formula & symmetry & functional & bulk modulus B$_{0}$ [GPa] \\
\hline
PdAgSn2 & P-3m1 & MACE-MPA-0 (machine-learned potential) & 63 \\
AuBi2As & R3m & PET-OMAD-S (machine-learned potential) & 66 \\
monoclinic barium palladium oxide BaPdO$_{3}$ & C2/m & PBEsol & 83 \\
orthorhombic niobium vanadium molybdenum silicide NbVMoSi & Ama2 & PBEsol & 224 \\
monoclinic tantalum niobium nitride Ta$_{2}$Nb$_{2}$N$_{5}$ & Cm & PET-MAD-S 1.6 (machine-learned potential) & 263 \\
tetragonal Nb-Zn-Mg-In compound Nb$_{3}$ZnMgIn & I4/mmm & PET-OMat-S (machine-learned potential) & 123 \\
cubic rubidium cobalt hydride Rb$_{3}$CoH$_{6}$ & Fm$\bar{3}$m & PBEsol & 26 \\
monoclinic Cu-Ru-Pt-Zn compound CuRu$_{2}$PtZn & C2/c & PET-OMAD-S (machine-learned potential) & 225 \\
Ti2NbFe & Cmmm & r2SCAN & 165 \\
orthorhombic Fe-Pt-Pd-Ni compound Fe$_{5}$PtPdNi$_{3}$ & Amm2 & EAM (force field) & 149 \\
triclinic ordered LiTa$_{1.75}$Nb$_{1.25}$O$_{8}$ & P1 & PBEsol & 111 \\
triclinic Pd-Co-Ni-Sn compound Pd$_{2}$Co$_{3}$NiSn$_{8}$ & P1 & MACE-MPA-0 (machine-learned potential) & 99 \\
hexagonal yttrium nickel arsenide Y$_{2}$NiAs$_{2}$ & P6$_{3}$/mmc & PBEsol & 103 \\
monoclinic Bi$_{3}$Sb$_{2}$S & C2/m & PET-OMat-S (machine-learned potential) & 57 \\
trigonal Hf$_{3}$NbC$_{2}$Si$_{2}$ & P3m1 & PBEsol & 185 \\
monoclinic thallium palladium mercury chloride Tl$_{2}$PdHgCl$_{6}$ & C2/m & PBEsol & 15 \\